Task: estimate the MACE-MPA-0 (machine-learned potential) result for Mg$_{2}$Y$_{4}$MnCrB$_{2}$ (No. 139).
Answer: shear modulus (Hill average) 29.04 GPa, Young's modulus (Hill average) 73.23 GPa, highest zone-centre vibration of the computed cell 502.1 cm⁻¹, Poisson's ratio (Hill average) 0.261, longitudinal speed of sound in a polycrystal 4.653 km/s and transverse speed of sound in a polycrystal 2.647 km/s